Simulation summary

a-SiO2 (4.1 OH/nm²), reaction BuPO3H2 → O2P(OH)Bu* + H* (by O-H scission, opening one of the surface's Si-O bonds; BuPO3H2 = butylphosphonic acid), at a gas pressure of 10 Pa, in a 1.45 nm² simulation cell / transition-state theory on HSE06-D3(BJ)//r2SCAN+rVV10 (remark: r2SCAN+rVV10 missed its lab check on sticking probabilities; an unconfirmed saddle; one patch of a glass that a learned potential made; the slab has a lower form; with estimated vibrations) / log10 of the rate constant from the adsorbed state in s⁻¹ at 250 °C 7.6
am-Al2O3 with a surface F concentration of 7.2 at./nm², surface F atom (bonded to Al; 1.5 Å below the surface's top heavy atom) / PBEsol ΔSCF on r2SCAN+rVV10 geometries (remark: its lab check passed, but had no case like this; one small patch, and a learned potential made the glass; the surface is metastable, as it has a lower form) / F 1s core-electron binding energy (CEBE) relative to vacuum after calibration to a single measured line 691.80 eV
a-TiO2 (4.1 OH/nm²), reaction O-H* + Hf(NMe2)4 → O-Hf(NMe2)3* + HNMe2 (Hf(NMe2)4 = tetrakis(dimethylamido)hafnium) at a full inhibitor layer of butanethiol (bound by BuSH + OH* → C4H9S* + H2O; 2.7 per nm²), less one molecule per cell,, at a gas pressure of 10 Pa, in a 1.46 nm² simulation cell / transition-state theory on r2SCAN+rVV10 (remark: not checked against measurements; from a constrained structure, not a true saddle; one patch of a glass that a learned potential made; the true top may be higher; with estimated vibrations) / log10 of the net rate per site in s⁻¹ at 150 °C, ignoring competing reactions 4.1 / log10 of the net rate per site in s⁻¹ at 250 °C, ignoring competing reactions 4.1 / log10 of the net rate per site in s⁻¹ at 350 °C, ignoring competing reactions 4.0
amorphous In-Ga mixed oxide with a molar In-to-Ga ratio of 1:2, O atom (neighbours Ga at 1.83 Å (which has 4 O), Ga at 1.89 Å (3 O), Ga at 1.92 Å (5 O); 3.07 Å from the defect) at an O vacancy (charge +1; the missing O was bonded to 1 In and 3 Ga; nearest metals Ga at 1.8 Å, Ga at 1.8 Å, Ga at 2.3 Å, In at 2.8 Å and Ga at 3.1 Å) / LAK on r2SCAN geometries (remark: a learned potential made the glass; this form is never the stable one in HSE06) / N_s↑ − N_s↓ in the atom's PAW sphere 0.005 electrons / p-orbital spin population in the atom's PAW sphere 0.044 electrons
Al on Ga's site with added H near the interface of amorphous Al2O3 on amorphous InGa3Zn2O8, 0.3 Å into the amorphous InGa3Zn2O8 from interface 1 / r2SCAN meta-GGA (remark: one site in one model; not checked against measurements) / binding energy versus interstitial H 5.5 Å into amorphous InGa3Zn2O8, positive if bound, p-type limit with E_F at the a-InGa3Zn2O8 VBM -0.08 eV / binding energy (positive if bound) relative to interstitial H 5.5 Å into the amorphous InGa3Zn2O8, Fermi level at mid-gap of amorphous InGa3Zn2O8 -0.08 eV / binding energy versus interstitial H 5.5 Å into amorphous InGa3Zn2O8, positive if bound, n-type limit with E_F at the a-InGa3Zn2O8 CBM -0.08 eV
Sc + Hg system (two neutral atoms in free space), lowest-energy state found, with respect to the isolated atoms / scalar-relativistic CCSD(T) (remark: not checked against measurements) / interatomic potential energy U(r) at r = 1.1 Å 113.8 eV / interatomic potential energy U(r) at r = 1.2 Å 76.16 eV / interatomic potential energy U(r) at r = 1.3 Å 51.84 eV / interatomic potential energy U(r) at r = 1.4 Å 35.91 eV / interatomic potential energy U(r) at r = 1.5 Å 25.11 eV / interatomic potential energy U(r) at r = 1.6 Å 17.73 eV
single W adatom on one pseudomorphic layer of Ag grown on Ru(0001) / transition-state theory on r2SCAN+rVV10 (remark: not checked against measurements; the adatom is metastable, as it's lower once it enters or rearranges the surface; the added element's arrangement is assumed; only a scale, as the barrier is under 3 kT) / per-path rate constant for hopping in the lowest-barrier direction at 25 °C 3.9e+11 s⁻¹ / per-path rate constant for hopping in the lowest-barrier direction at 100 °C 4.7e+11 s⁻¹ / per-path rate constant for hopping in the lowest-barrier direction at 250 °C 5.9e+11 s⁻¹ / per-path rate constant for hopping in the lowest-barrier direction at 400 °C 6.7e+11 s⁻¹
amorphous HfO2 with 6.7 OH per nm², chlorotrimethylsilane adsorbed, 1.19 nm² cell / optB88-vdW//r2SCAN+rVV10 (remark: not checked against measurements; one patch of a glass that a learned potential made) / adsorption energy for molecular (undissociated) adsorption, negative if favorable -0.94 eV
InGaZnO4 (indium gallium zinc oxide) (space group P2/m, no. 10), V_{Zn}, Ga and Zn ordered in rows, charge -1, spin 1/2, about Cs symmetry, nucleus: Ga with 5 O at 1.85 to 2.18 Å, 4.46 Å from the atom with the most spin, mean of 2 alike / PBEsol on HSE06 geometries (remark: this charge is never the stable one) / ⁶⁹Ga quadrupolar coupling constant C_Q 12.0 MHz / N↑ − N↓ in the atom's Voronoi cell 0.000 electrons
reaction Al(CH3)3* + TaCl5* → Al(CH3)3Cl* + TaCl4* on the Al-terminated Al3Ta(110) surface / harmonic transition-state theory on r2SCAN+rVV10//rev-vdW-DF2 (remark: the same calculation in rev-vdW-DF2 missed its lab check on barriers; the program warned about an electronic state; further bonds break past the saddle) / base-10 logarithm of the per-site reverse rate constant in s⁻¹ at 300 °C and unit coverages 1.7
β-Si3N4 (space group P63/m), Ge on Si's site next to interstitial H, charge 0, spin 1/2, about Cs symmetry, nucleus: N with 2 Si at 1.72 to 1.73 Å and 1 Ge at 1.88 Å, 1.88 Å from the atom with the most spin, mean of 2 alike / DD-PBE0 on HSE06 geometries (remark: this charge is never the stable one) / isotropic ¹⁴N hfcc 10.5 MHz / nitrogen-14 anisotropic hyperfine parameter (A∥ − a)/2 4.22 MHz / ¹⁴N nuclear quadrupole coupling constant -2.42 MHz / N↑ − N↓ in the atom's Voronoi cell 0.076 electrons
(2×2)-O_fcc/Ir(111) at θ_O = 0.25, C atom (in C2H5; bonded to 2 H and C, and to O of the surface) of reacted GaEt3 (split into C2H5Ga (on Ir and O), C2H5 (on O) and C2H5 (on Ir)), surface coverage 0.98 nm⁻² / PBEsol ΔSCF on r2SCAN+rVV10 geometries (remark: not checked against measurements; other products may be lower) / core-level C 1s binding-energy shift (relative to C bonded to 2 H, C and Ga in gaseous GaEt3, after adding the adsorbate-free surface's work function) 1.50 eV
gas-phase ion-pair formation e⁻ + SnH2(OMe)2 → SnH(OMe)2⁺ + H⁻ + e⁻ / ωB97M-V//ωB97X-D3(BJ) (remark: not checked against measurements) / thermochemical threshold at 0 K 9.67 eV
SiI3N(C(CH3)(NCH3))(CH3) adsorbed on Si-terminated MnP-type RhSi(011) (axes b < a < c) / detailed balance with unit sticking on rev-vdW-DF2 (remark: this method missed its lab check on binding energies; a lower, chelated state may have been missed) / log₁₀ of the desorption rate coefficient in s⁻¹ at 200 °C 5.0 / log₁₀ of the desorption rate coefficient in s⁻¹ at 300 °C 7.7 / log₁₀ of the desorption rate coefficient in s⁻¹ at 400 °C 9.5
amorphous silicon oxycarbide with 9% C and no H (modelled as Si42C10O64), reaction Si-C + H2O → Si-OH + H-C of one molecule with one Si-C bond, at one 1.89 Å bond picked as typical, with the attacked Si bonded to 2 O and 2 C, and the leaving C to 4 Si at angles of 84°, 103° and 112° to the bond / rev-vdW-DF2 on r2SCAN+rVV10 geometries (remark: not checked against measurements; the glass is a bond-switching model) / encounter complex energy relative to the infinitely separated molecule and glass 0.17 eV
alpha-gallium mononitride, Rh_{Ga} / DD-RSH-CAM / d_min(Rh–N), q = -1 2.12 Å / displacement of Rh from the lattice site in charge state -1 0.03 Å